DFT results

orthorhombic Sb2Se3, interstitial argon atom | r2SCAN+rVV10 (remark: the guest may have taken a host atom's site) | Ar–Se nearest-neighbour bond length for charge +2: 3.21 Å